compound & space group & functional & hole mass (in the ab plane) [m_e] & hole mass (along c) [m_e] \\
\hline
rhombohedral NiIn2GeO6 & R3 & r2SCAN+U & 6.0 & 5.3 \\